- 2H-WS₂:Tc (P63/mmc, [Tc] = 7.7×10²⁰ cm⁻³, 4.17% of W sites), bulk layered crystal, periodic array of neutral dopants, at the undoped r2SCAN+rVV10 lattice, site symmetry mm2: r2SCAN+rVV10 (remark: not checked against measurements; another form is close in energy, and other methods may prefer it) mean normal strain (ε_xx + ε_yy + ε_zz)/3 on freeing the cell -0.010 %, strain along the c axis if the cell were allowed to relax -0.077 %, relative change in lattice parameter perpendicular to c at zero stress 0.024 %, lattice strain Δa/a_0 normalised by the number of dopant atoms per unit volume -0.13 Å³, theoretical energy gap change attributable purely to doping-induced lattice strain -0.004 eV
- anatase TiO₂ (I41/amd) containing 1.8×10²¹ cm⁻³ substitutional F on O sites (3.12% site fraction), periodic dopants in charge state q = 0, undoped lattice parameters from r2SCAN: r²SCAN (remark: not checked against measurements) mean normal strain (ε_xx + ε_yy + ε_zz)/3 on freeing the cell 0.109 %, strain along the c axis if the cell were allowed to relax -0.566 %, relative change in lattice parameter perpendicular to c at zero stress 0.446 %, lattice strain Δa/a_0 normalised by the number of dopant atoms per unit volume 0.60 Å³, theoretical energy gap change attributable purely to doping-induced lattice strain -0.045 eV
- InN (hexagonal, P63mc) with 6.25% Ge occupancy on the In site (2.0×10²¹ cm⁻³), periodic dopants in charge state q = 0, undoped lattice parameters from r2SCAN: r²SCAN (remark: not checked against measurements) mean normal strain (ε_xx + ε_yy + ε_zz)/3 on freeing the cell -0.476 %, strain along the c axis if the cell were allowed to relax -0.328 %, relative change in lattice parameter perpendicular to c at zero stress -0.551 %, lattice strain Δa/a_0 normalised by the number of dopant atoms per unit volume -2.38 Å³
- ZnO (P63mc) with Mo on 1.39% of the Zn sites (5.9×10²⁰ cm⁻³), periodic array of neutral dopants, at the undoped r2SCAN lattice, site symmetry 3m: r²SCAN (remark: not checked against measurements) mean normal strain (ε_xx + ε_yy + ε_zz)/3 on freeing the cell 0.205 %, strain along the c axis if the cell were allowed to relax -0.140 %, relative change in lattice parameter perpendicular to c at zero stress 0.377 %, lattice strain Δa/a_0 normalised by the number of dopant atoms per unit volume 3.48 Å³, theoretical energy gap change attributable purely to doping-induced lattice strain -0.003 eV
- 3C-SiC (F-43m) with Zn on 1.56% of the C sites (7.6×10²⁰ cm⁻³), periodic array of neutral dopants, at the undoped r2SCAN lattice: r²SCAN (remark: not checked against measurements) mean normal strain (ε_xx + ε_yy + ε_zz)/3 on freeing the cell 0.381 %, lattice strain Δa/a_0 normalised by the number of dopant atoms per unit volume 5.04 Å³, theoretical energy gap change attributable purely to doping-induced lattice strain 0.007 eV
- AlSb (F-43m) with Te on 3.12% of the Sb sites (5.4×10²⁰ cm⁻³), periodic array of neutral dopants, at the undoped r2SCAN+rVV10 lattice: r²SCAN (remark: not checked against measurements; rough, as the carriers share unlike valleys) mean normal strain (ε_xx + ε_yy + ε_zz)/3 on freeing the cell -0.009 %, lattice strain Δa/a_0 normalised by the number of dopant atoms per unit volume -0.18 Å³, theoretical energy gap change attributable purely to doping-induced lattice strain 0.000 eV
- SiGe (F-43m) with Be on 3.12% of the Si sites (7.3×10²⁰ cm⁻³), ordered alloy, periodic array of neutral dopants, at the undoped r2SCAN lattice: r²SCAN (remark: not checked against measurements) mean normal strain (ε_xx + ε_yy + ε_zz)/3 on freeing the cell -0.187 %, lattice strain Δa/a_0 normalised by the number of dopant atoms per unit volume -2.55 Å³, theoretical energy gap change attributable purely to doping-induced lattice strain -0.009 eV
- AlN (hexagonal, P63mc) with 6.25% Se occupancy on the N site (3.0×10²¹ cm⁻³), periodic dopants in charge state q = 0, undoped lattice parameters from r2SCAN: r²SCAN (remark: not checked against measurements; the structure may be peculiar to so small a cell) mean normal strain (ε_xx + ε_yy + ε_zz)/3 on freeing the cell 1.843 %, strain along the c axis if the cell were allowed to relax 2.213 %, relative change in lattice parameter perpendicular to c at zero stress 1.658 %, lattice strain Δa/a_0 normalised by the number of dopant atoms per unit volume 6.14 Å³, theoretical energy gap change attributable purely to doping-induced lattice strain -0.477 eV
- GaN (hexagonal, P63mc) with 6.25% Zr occupancy on the Ga site (2.7×10²¹ cm⁻³), periodic dopants in charge state q = 0, undoped lattice parameters from r2SCAN: r²SCAN (remark: not checked against measurements) mean normal strain (ε_xx + ε_yy + ε_zz)/3 on freeing the cell 1.068 %, strain along the c axis if the cell were allowed to relax 0.983 %, relative change in lattice parameter perpendicular to c at zero stress 1.111 %, lattice strain Δa/a_0 normalised by the number of dopant atoms per unit volume 3.89 Å³, theoretical energy gap change attributable purely to doping-induced lattice strain -0.211 eV
- GaN (P63mc) with P on 6.25% of the N sites (2.7×10²¹ cm⁻³), periodic array of neutral dopants, at the undoped r2SCAN lattice: r²SCAN (remark: not checked against measurements) mean normal strain (ε_xx + ε_yy + ε_zz)/3 on freeing the cell 1.348 %, strain along the c axis if the cell were allowed to relax 1.466 %, relative change in lattice parameter perpendicular to c at zero stress 1.289 %, lattice strain Δa/a_0 normalised by the number of dopant atoms per unit volume 4.91 Å³, theoretical energy gap change attributable purely to doping-induced lattice strain -0.277 eV